Q: What does HSE06 give for Be on Ga's site next to Zn on Ga's site in wurtzite GaN in P63mc (charge -1, spin 1/2, about C1 symmetry, nucleus: Ga with 4 N at 1.95 to 1.97 Å, 4.59 Å from the atom with the most spin) (remark: the isotropic part lacks core polarization)?
A: The principal ⁶⁹Ga hyperfine value (smallest in size) is -0.01 MHz, the principal ⁶⁹Ga hyperfine value (middle in size) is 0.10 MHz and the principal ⁶⁹Ga hyperfine value (largest in size) is 13.4 MHz.

Q: What does r2SCAN give for the O self-interstitial paired with W replacing In in c-indium oxide (charge +1, C1 symmetry, local vibrational mode: the highest of 5, mainly a stretch of W-O)?
A: The share of the mode's kinetic energy (on the defect's O) is 0.56, the share of the mode's kinetic energy (on an O 2.39 Å from the defect's O) is 0.22, the share of the mode's kinetic energy (on an O 2.59 Å from the defect's O) is 0.08, the share of the mode's kinetic energy (on an O 2.31 Å from the defect's O) is 0.04, the share of the mode's kinetic energy (on an O 2.51 Å from the defect's O) is 0.03 and the share of the mode's kinetic energy (on a W 1.83 Å from the defect's O) is 0.02.

Q: What does r2SCAN+rVV10 give for diffusion of the interstitial O in bulk C54 TiSi2 (remark: the same calculation in r2SCAN missed its lab check)?
A: The migration barrier is 0.47 eV.

Task: estimate the r2SCAN molecular dynamics result for the Hf primary knock-on atom (PKA) in hafnium oxide (monoclinic baddeleyite structure, axes a < b < c, β = 99°, bonded to 7 O, 192-atom cell at 0 K, kicked along [-0.66 0.46 -1], 10° from pointing at a bonded neighbour, on a line that passes 0.4 Å from the O atom 2.2 Å ahead, one trajectory after a recoil of 61.6 eV).
Answer: time of the highest potential energy 129.7 fs, distance of the struck atom from its site (at the highest potential energy) 4.40 Å, closest Hf-Hf approach in the cell 2.09 Å, closest Hf-O approach in the cell 1.54 Å and closest O-O approach in the cell 1.73 Å

Q: What does r2SCAN give for an O atom (bonded to 3 Ga; 3.03 Å from the defect) at an O vacancy holding one H (charge -1; as H on metal; the missing O was bonded to 3 Ga; nearest metals Ga at 1.5 Å, Ga at 1.5 Å, Ga at 1.8 Å, Ga at 3.3 Å and Ga at 3.5 Å) in amorphous Ga-Zn mixed oxide with a molar Ga-to-Zn ratio of 5:1 (remark: not checked against measurements; a learned potential made the glass; metals trap two of the electrons; without the cell's charged background, about 0.2 eV higher per unit of positive charge; with the core hole its sign may differ)?
A: The initial-state O 1s binding-energy shift (relative to its element's mean in the defect-free film) is 0.17 eV and the initial-state O 1s binding-energy shift (relative to the same atom without the defect) is -0.34 eV.

Q: What does PBEsol on rescaled r2SCAN geometries give for an additional N atom in a-Ti37Al27C36 (mean over cells, without zero-point energy) (remark: not checked against measurements; the glass itself settled at a site, which makes this unsure; a cell of the glass isn't fully settled; the settled glass's own saddles weren't calculated, which makes the barrier unsure; a most stable site has a host atom moved to another place, and a lower one may have been missed; for H in metallic glasses such barriers are mostly above the measured ones; a learned potential made the glass)?
A: The activation energy of diffusion is 1.86 eV.

Q: What does r2SCAN give for Hf replacing Al in cubic ruthenium aluminide in Pm-3m (rich limits set by the pure elements or spontaneous vacancies, ignoring other compounds) (remark: not checked against measurements)?
A: The solution energy (Ru-rich, Hf from bulk Hf) is -1.74 eV and the solution energy (Al-rich, Hf from bulk Hf) is -0.32 eV.

Task: estimate the DD-PBE0 on HSE06 geometries result for W replacing Hf paired with La replacing Zr in ordered Hf0.5Zr0.5O2 in Pc (polar orthorhombic phase, Hf and Zr in alternate (001) planes, charge 0, spin 1/2, about C1 symmetry).
Answer: net spin on all the Hf atoms 0.01 electrons, net spin on all the La atoms 0.00 electrons, net spin on all the O atoms 0.21 electrons, net spin on all the W atoms 0.75 electrons and net spin on all the Zr atoms 0.03 electrons

Task: estimate the HSE06 on r2SCAN geometries result for an O atom (bonded to 1 In and 3 Zn; 2.55 Å from the defect) at an O vacancy (charge +2; the missing O was bonded to 1 In and 3 Zn; nearest metals Zn at 2.2 Å, Zn at 2.2 Å, In at 2.6 Å, Zn at 2.6 Å and Zn at 3.5 Å) in amorphous In-Zn oxide (In:Zn = 1:3) (remark: such values missed their lab check; a learned potential made the glass).
Answer: quadrupole coupling C_Q of ¹⁷O -2.33 MHz

Task: estimate the HISS result for substitutional N on the O site in amorphous Ga-Zn-O (Ga:Zn = 1:2) (at an O site originally bonded to Ga at 1.77 Å, Zn at 1.90 Å, Zn at 1.96 Å) (remark: a learned potential made the glass; not checked against measurements, and a related check on crystals missed; one site in one model).
Answer: transition level below conduction band (+1/-1) 1.20 eV and transition level above valence band (+1/-1) 2.46 eV

Q: What does r2SCAN+rVV10 give for initially bare hexagonal La2O3(0001), after adsorbing 0.8 HF per nm² (1.20 nm² cell) (remark: a rebuilt layer, which a real surface needn't reach)?
A: The shift of the vacuum level from the unmodified surface (against the potential deep in the slab) is -0.03 eV.

Task: estimate the r2SCAN result for interstitial H near the interface of Al2SiO5 on GaN(0001) (2.8 Å into the amorphous Al2SiO5 from interface 2, the N face, (000-1), of GaN against Al2SiO5, bonded to 1 O at charge +1, bonded to 1 Al at charge -1) (remark: one site in one model; one charge is only metastable; the same calculation in HSE06 missed its lab check).
Answer: transition level above valence band of GaN (+1/0) 4.00 eV

Q: What does r2SCAN give for Ga replacing Si near the interface of SiO2 on the polar Al0.25Ga0.75N surfaces (1.8 Å into the amorphous SiO2 from interface 1, the metal face, (0001), of Al0.25Ga0.75N against SiO2, at a site bonded to 4 O) (remark: one site in one model; one charge is only metastable; involves a charge at which the stack's own anions bond to each other; the same calculation in HSE06 missed its lab check)?
A: The transition level above valence band of Al0.25Ga0.75N (+1/0) is -0.03 eV.

Q: What does a collision-limit estimate on PBE0-D3(BJ) give for the gas-phase reaction [Mg(OMe)2]2 → 2 Mg(OMe)2 (remark: not checked against measurements)?
A: The log10 of an upper bound on the high-pressure rate constant in s⁻¹ (200 °C) is -13.4, the log10 of an upper bound on the high-pressure rate constant in s⁻¹ (300 °C) is -8.1 and the log10 of an upper bound on the high-pressure rate constant in s⁻¹ (400 °C) is -4.3.

Task: estimate the HSE06 result for Zr replacing Al paired with Ge replacing Al in corundum (alumina) (in its lowest form at each charge) (remark: the supercell may bias an open shell's anisotropy; not checked against measurements).
Answer: transition level above the valence band top at a hydrostatic volume change of -1.5% (-1/-2) 7.029 eV, transition level above the valence band top at a hydrostatic volume change of +1.5% (-1/-2) 6.755 eV, transition level above the valence band top at -2% biaxial strain in the (001) plane (-1/-2) 7.211 eV, transition level above the valence band top at +2% biaxial strain in the (001) plane (-1/-2) 6.356 eV, transition level above the valence band top at -1% strain under uniaxial stress along [100] (-1/-2) 6.944 eV and transition level above the valence band top at +1% strain under uniaxial stress along [100] (-1/-2) 6.794 eV

Q: What does PBEsol give for Al0.67Sc0.33N with dual cation substitution by Ca (8.33%) and Ti (8.33%) in the layered-hexagonal (h-BN-type) phase, layers held planar (stress-free, one quasi-random Al24Sc16Ti4Ca4N48 cell) (remark: not checked against measurements)?
A: The energy relative to the wurtzite phase is 24.0 meV per formula unit.

Task: estimate the HSE06 result for a vacant O site paired with Ga replacing Ti in rutile (titanium dioxide) (charge +2, spin 1/2, about C1 symmetry, nucleus: Ti with 6 O at 1.90 to 2.01 Å, 4.44 Å from the atom with the most spin).
Answer: principal ⁴⁷Ti hyperfine value (smallest in size) -0.45 MHz, principal ⁴⁷Ti hyperfine value (middle in size) -0.49 MHz, principal ⁴⁷Ti hyperfine value (largest in size) -0.92 MHz and core-polarization part of the isotropic ⁴⁷Ti hyperfine coupling 0.01 MHz

Task: estimate the PBEsol on rescaled r2SCAN geometries result for a free-standing 2.27 nm thick (110) film of MoSi2 in I4/mmm (10 atomic layers, 300 K, current along [1-1-1]) (remark: not checked against measurements).
Answer: ballistic conductance per width (Fermi level shifted by -0.2 eV) 6.00 G₀/nm, ballistic conductance per width (Fermi level shifted by -0.1 eV) 6.01 G₀/nm, ballistic conductance per width (Fermi level shifted by +0.1 eV) 8.69 G₀/nm and ballistic conductance per width (Fermi level shifted by +0.2 eV) 7.97 G₀/nm

Q: What does HSE06 on r2SCAN geometries give for bulk BP (F-43m) in which S substitutes for 6.25% of the P (N_S = 2.7×10²¹ cm⁻³) (periodic array of neutral dopants, at the undoped r2SCAN lattice, no spin-orbit coupling) (remark: this method missed its lab check)?
A: The optical effective mass (undoped host with as many electrons in rigid bands) is 0.433 m_e and the unscreened plasma energy (undoped host with as many electrons in rigid bands) is 2.92 eV.

Q: What does binary-encounter-Bethe (BEB) theory on Hartree-Fock orbitals with an ωB97M-V threshold give for gaseous BrCN (name: cyanogen bromide) (remark: this method missed its lab check)?
A: The peak total electron-impact ionization cross section is 6.45 Å².

Q: What does HSE06 give for N_O point defect close to the interface of amorphous Al2O3 on amorphous InGa3Zn2O8 (1.2 Å into the amorphous Al2O3 from interface 1, at a site bonded to 2 Al + 1 Ga) (remark: one site in one model; not converged with the cell's size; this method missed its lab check)?
A: The transition level above valence band of amorphous InGa3Zn2O8 (+1/0) is 1.95 eV, the transition level below conduction band of amorphous InGa3Zn2O8 (+1/0) is 0.91 eV, the transition level above valence band of amorphous Al2O3 (+1/0) is 1.67 eV and the transition level below conduction band of amorphous Al2O3 (+1/0) is 3.77 eV.

Task: estimate the transition-state theory on RPBE//r2SCAN+rVV10 result for the reaction SiH4(g) + Cl* → SiH3* + HCl(g) (exchange with a surface group; the two bonds swap partners) at a surface Sn atom next to Ge on Cl-covered Ge(001)-2×1 (2.56 nm² cell) (remark: not checked against measurements).
Answer: log10 of the rate of crossing the barrier in s⁻¹ (from the gas at 1 Torr, per free site, 300 °C) -16.2, log10 of the rate of crossing the barrier in s⁻¹ (from the gas at 1 Torr, per free site, 400 °C) -13.3 and log10 of the rate of crossing the barrier in s⁻¹ (from the gas at 1 Torr, per free site, 500 °C) -11.1

Task: estimate the r2SCAN molecular dynamics result for one impact of a neutral 25 eV Ar atom on (111)-oriented Si slab with each top Si atom singly terminated by H (incident along the normal, aimed at a point 0.1 Å from the highest Si atom, on a line that passes 0.10 Å from H 1.5 Å above the top and 0.10 Å from Si at the top, slab at 0 K) (remark: one trajectory, not a mean).
Answer: greatest depth of the Ar (below the host's highest atom, negative above it) 0.03 Å, closest approach of the projectile to any H atom 1.27 Å, closest approach of the projectile to any Si atom 1.97 Å, greatest recoil energy of any of the slab's Si atoms 6.61 eV and greatest recoil energy of any of the slab's H atoms 7.01 eV

Task: estimate the LAK on r2SCAN geometries result for an O atom (neighbours Ga at 1.87 Å (which has 3 O), Zn at 1.87 Å (4 O), Zn at 1.96 Å (4 O); 3.17 Å from the defect) at an O vacancy holding one H (charge 0; as H on metal; the missing O was bonded to 3 Ga; nearest metals Ga at 1.7 Å, Ga at 2.0 Å, Ga at 2.0 Å, Zn at 3.5 Å and Ga at 3.5 Å) in amorphous Ga-Zn mixed oxide with a molar Ga-to-Zn ratio of 2:1 (remark: not checked against measurements; a learned potential made the glass; this form is never the stable one in HSE06).
Answer: isotropic ¹⁷O hyperfine coupling -72.2 MHz, principal ¹⁷O hyperfine value (smallest in size) -59.0 MHz, principal ¹⁷O hyperfine value (middle in size) -59.3 MHz and principal ¹⁷O hyperfine value (largest in size) -98.4 MHz

Q: What does harmonic transition-state theory on RPBE//rev-vdW-DF2 give for the reaction WCp2* + H* → W(Cp)* + CpH* on W(110) (remark: an adsorbate's ring lies on the surface, and has nearly left its metal; the saddle is only one stage's, and another may be higher; DFT didn't follow the whole path)?
A: The log10 of the forward rate constant in s⁻¹ (200 °C, per site at unit coverages) is -7.3, the log10 of the forward rate constant in s⁻¹ (300 °C, per site at unit coverages) is -3.8 and the log10 of the forward rate constant in s⁻¹ (400 °C, per site at unit coverages) is -1.4.

Q: What does G0W0@ωB97X-D3(BJ)//ωB97X-D3(BJ) give for gaseous In(iPr)3 (name: triisopropylindium) (remark: not checked against measurements)?
A: The binding energy of occupied level 8 (counted from the highest, with levels of like energy grouped) is 15.4 eV, the binding energy of occupied level 9 (counted from the highest, with levels of like energy grouped) is 18.5 eV, the binding energy of occupied level 10 (counted from the highest, with levels of like energy grouped) is 18.7 eV, the binding energy of occupied level 11 (counted from the highest, with levels of like energy grouped) is 22.0 eV, the binding energy of occupied level 12 (counted from the highest, with levels of like energy grouped) is 22.0 eV and the binding energy of occupied level 13 (counted from the highest, with levels of like energy grouped) is 23.2 eV.

Q: What does harmonic transition-state theory on rev-vdW-DF2 give for AlH(CH3)2* dissociation to Al(CH3)2* and H* on the Al/Ir-terminated IrAl(110) surface at a preadsorbed CH3 coverage of 7.8 nm⁻² (1.02 nm² cell) (remark: this method missed its lab check on clean surfaces' barriers; an adsorbed state may be short-lived; the surface itself rearranges; the layer rearranges into a higher form than its reference, and a lower one may exist)?
A: The log10 of the forward rate constant in s⁻¹ (200 °C) is 1.4, the log10 of the forward rate constant in s⁻¹ (300 °C) is 3.0, the log10 of the forward rate constant in s⁻¹ (400 °C) is 4.2 and the log10 of the backward rate constant in s⁻¹ (300 °C, per site at unit coverages) is 1.1.

Q: What does PBEsol ΔSCF on r2SCAN+rVV10 geometries give for a surface Mo atom (bonded to 10 Mo, and to Ti of the adsorbate; level with the adsorbate-free surface's top heavy atom; one of 2 alike) beside the adsorbed product of the step Ti(NMe2)3* → Ti(NMe2)2* + NMe2* (earlier: Ti(NMe2)4 dissociates at its bond to NMe2) on pristine Mo(110) (coverage 0.89 per nm²) (remark: its lab check passed, but had no case like this; the product may have lower forms)?
A: The core-level Mo 3d5/2 binding energy (from the Fermi level, calibrated to one measured line) is 227.49 eV and the core-level Mo 3d5/2 binding-energy shift (relative to the substrate's own line) is -0.41 eV.

Q: What does RPBE give for the fcc Ir(111) / 2 atomic planes of rock-salt TiN(001) / fcc Ir(111) junction (listed from the bottom up, matched at 16:11:16 surface cells, strained by up to 2.4%, each crystal's close-packed rows turned from the last one's by 4° then 4°, the two leads twinned) (remark: the same calculation in r2SCAN missed its lab check; an idealized interface)?
A: The work of adhesion (between the lower Ir and the TiN) is 1.17 J/m².

Q: What does HSE06 ΔSCF give for an N atom (bonded to 2 Si at 1.73 to 1.76 Å and 1 Al at 1.95 Å; 0.0 Å from the defect's centre; 1.1 Å into the amorphous Si3N4 from the interface at the metal face (0001) of Al0.25Ga0.75N) at an N dangling bond (backed by two Si and one Al) (charge 0; spin moment 1 μB; 1.1 Å into the amorphous Si3N4 from the interface at the metal face (0001) of Al0.25Ga0.75N) in a stack of Si3N4 on polar Al0.25Ga0.75N surfaces (remark: atoms' shifts narrowly missed their lab check; one small model of the interface; the mean of any spin-split line; the carrier is trapped on other atoms nearby)?
A: The core-level N 1s binding-energy shift (relative to the same atom without the defect) is -2.10 eV.

Q: What does r2SCAN give for an O atom (bonded to 4 Zn; 3.22 Å from the defect) at an O vacancy holding one H (charge -1; as H on metal; the missing O was bonded to 2 Ga and 2 Zn; nearest metals Ga at 1.1 Å, Ga at 1.7 Å, Zn at 2.3 Å, Zn at 2.4 Å and Zn at 3.5 Å) in amorphous Ga-Zn oxide (Ga:Zn = 1:1) (remark: such values missed their lab check; a learned potential made the glass; metals trap two of the electrons)?
A: The quadrupole coupling C_Q of ¹⁷O is -1.45 MHz and the field-gradient asymmetry η is 0.55.

Q: What does r2SCAN give for antipolar orthorhombic (Pbca) Hf0.5Zr0.5O2 with La on 12.5% of the cation sites and Mo on 6.25% of the cation sites (stress-free, one quasi-random Hf13Zr13La4Mo2O64 cell) (remark: not checked against measurements)?
A: The shortest edge of the pseudocubic cell is 5.117 Å, the middle edge of the pseudocubic cell is 5.157 Å and the longest edge of the pseudocubic cell is 5.312 Å.